{"compound": "Rh2Ni5Al7", "space_group": "P2/m", "system": "neutral Ni-on-Al antisite (site 4 of 4), 28-atom cell, from the pure elements", "method": "DFT (PBEsol)", "energy of formation [eV]": 1.57}
{"compound": "AgCu2", "space_group": "C2/m, monoclinic", "system": "neutral copper antisite on the silver site (CuAg) (12-fold site), supercell size: 36 atoms, chemical potential limit: Ag-rich", "method": "DFT (PBEsol)", "remark": "doubtful: it relaxed to a cell whose proportions differ from the given one's by over 8%", "energy of formation [eV]": 0.26}
{"compound": "SrMgZn", "space_group": "P31m, trigonal", "system": "neutral native magnesium interstitial (Mg_i), 27-site supercell, all Δμ = 0 relative to the elemental phases", "method": "DFT (PBEsol)", "energy of formation [eV]": 1.48}
{"compound": "K2Pd3Se4", "space_group": "Fddd, orthorhombic", "system": "neutral palladium antisite on the selenium site (PdSe), 36-site supercell, all Δμ = 0 relative to the elemental phases", "method": "DFT (r2SCAN)", "energy of formation [eV]": 2.26}
{"compound": "VMoPt4Si6", "space_group": "Pm, monoclinic", "system": "neutral platinum vacancy (Vac_Pt) (site 1 of 4), 24-site supercell, all Δμ = 0 relative to the elemental phases", "method": "MS-PBEl", "remark": "doubtful: it includes the strain energy of another functional's geometry", "energy of formation [eV]": 2.82}
{"compound": "Ga6AlSn", "space_group": "P4/mmm, tetragonal", "system": "neutral gallium antisite on the tin site (GaSn), 32-site supercell, all Δμ = 0 relative to the elemental phases", "method": "SCAN+rVV10", "remark": "doubtful: it includes the strain energy of another functional's geometry", "energy of formation [eV]": -0.12}
{"compound": "MnAu2Ga", "space_group": "Pmmm, orthorhombic", "system": "neutral gold vacancy (VAu) (site 2 of 2), 32-site supercell, all Δμ = 0 relative to the elemental phases", "method": "r2SCAN+rVV10", "remark": "doubtful: it includes the strain energy of another functional's geometry", "energy of formation [eV]": 0.39}
{"compound": "InGaAl2P4", "space_group": "I-4, tetragonal", "system": "neutral phosphorus vacancy (VP), 32-site supercell, all Δμ = 0 relative to the elemental phases", "method": "PET-OMat-S (machine-learned potential)", "energy of formation [eV]": 3.03}